Calculated properties

[r²SCAN] 2H delafossite silver aluminium oxide, Re incorporated on the Al sublattice, 1 out of 8: lattice constant a = 2.908 Å, lattice constant c = 12.52 Å, mean distance from the doped site to its 6 nearest neighbours = 2.015 Å, change in volume per atom = 4.066 %
[r²SCAN] Ta-Pd-Sn compound TaPd12Sn3 (P4/mmm, No. 123), Sb incorporated on the Sn sublattice (site 2 of 2), 1 out of 6: lattice constant a = 3.982 Å, lattice constant c = 16.00 Å, mean distance from the doped site to its 12 nearest neighbours = 2.850 Å, change in volume per atom = 0.236 %
[GGA-PBEsol] Ni-Cu compound NiCu (C2/m, No. 12): lattice constant a = 9.103 Å, lattice constant b = 2.472 Å, lattice constant c = 4.313 Å, density = 9.384 g/cm³, mean distance to the nearest neighbour = 2.436 Å, β of the conventional cell = 116.9 °
[r²SCAN] wurtzite MgTe (P63mc), Cl substituting for Te, 1 in 18: lattice constant a = 4.562 Å, lattice constant c = 7.431 Å, mean distance from the doped site to its 4 nearest neighbours = 2.697 Å, change in volume per atom = -0.721 %
[r²SCAN] calcium yttrium silver selenide (Ca2YAgSe4) (P2/m, No. 10), P incorporated on the Se sublattice (next to 2 Ag, 3 Ca and 1 Y), 1 out of 16: lattice constant a = 7.161 Å, lattice constant b = 4.151 Å, lattice constant c = 7.157 Å, mean distance from the doped site to its 6 nearest neighbours = 2.765 Å, change in volume per atom = -0.428 %
[r²SCAN] magnesium cadmium zinc oxide (MgCdZn2O4) (Pmm2, No. 25): lattice constant a = 3.297 Å, lattice constant b = 6.682 Å, lattice constant c = 4.635 Å
[r²SCAN] iron gold antimonide (FeAuSb4) (P2/m, No. 10): lattice constant a = 5.383 Å, lattice constant b = 3.913 Å, lattice constant c = 6.534 Å, density = 8.928 g/cm³, mean distance to the nearest neighbour = 2.540 Å, β of the conventional cell = 90.37 °
[r²SCAN] strontium copper oxide (Sr2Cu3O5) (Cmmm, No. 65), In incorporated on the Sr sublattice, 1 out of 8: lattice constant a = 3.919 Å, lattice constant b = 19.27 Å, lattice constant c = 3.433 Å, mean distance from the doped site to its 8 nearest neighbours = 2.440 Å, change in volume per atom = -1.465 %
[GGA-PBEsol] Sr-Sn compound SrSn3 (R-3m, No. 166): lattice constant a = 6.861 Å, lattice constant c = 32.88 Å [expt.: a = 6.94, c = 33.01 Å (Mg3In type)]
[r²SCAN] magnesium silicide (Mg9Si5) (P63/m, No. 176), Hf incorporated on the Mg sublattice (11-fold site), 1 out of 18: lattice constant a = 7.155 Å, lattice constant c = 12.23 Å, mean distance from the doped site to its 11 nearest neighbours = 3.043 Å, change in volume per atom = -0.842 %
[HSE] K2HTiF7 (P21/m, No. 11), Bi incorporated on the Ti sublattice, 1 out of 4: lattice constant a = 6.192 Å, lattice constant b = 6.136 Å, lattice constant c = 9.342 Å, mean distance from the doped site to its 6 nearest neighbours = 2.120 Å, change in volume per atom = 3.522 %
[r²SCAN] Cd7SSe2Te4 (Cm, No. 8): lattice constant a = 32.09 Å, lattice constant b = 4.485 Å, lattice constant c = 6.305 Å